First-principles data

| Crystal | Symmetry | Case | Theory | Remark | Result |
|---|---|---|---|---|---|
| Ni0.375Mg0.625O | Fm-3m | random alloy | r2SCAN+U | - | enthalpy of formation -2.4 eV per atom |
| AgBO2 | Cc | germanium replacing boron | r2SCAN with HSE06 band edges | further charges may be stable | unpaired-spin count for q = 0 1; unpaired-spin count for q = -1 0.00 |
| SrBi6O4(PO4)4 | P-1 | (001) surface, ending in Bi over O | r2SCAN | - | mean of the two principal surface stresses (tension positive) 0.1 N/m |
| TmAlB4 | Pbam | neutral B vacancy, site 4h at 0.11 0.55 0.5, B-rich | r2SCAN | - | defect formation energy (no ionic relaxation) 3.05 eV |
| Be3O4Zn | I-42m | (103) face, outermost layer half a plane of O, subsurface Zn, from the bulk band edges | HSE06 | - | E_vac − E_CBM 1.2 eV |
| Cr3Pt | Pm-3n | (110) face, outermost layer half a plane of Cr, subsurface Cr and Pt | r2SCAN | - | surface energy σ 2.1 J m-2 |
| Rb2C6O4Br2·2H2O | P21/c | (11-1) surface, ending in Br (out of BrH) over half a plane of Rb2O2, H (out of BrH) and OH | r2SCAN+rVV10 | - | outward displacement of the outermost Br atoms relative to the slab centre 0.07 Å |
| FeZn13 | C2/m | (100) face, outermost layer Zn, subsurface 2 Zn | r2SCAN | - | mean of the two principal surface stresses (tension positive) 2.5 N/m |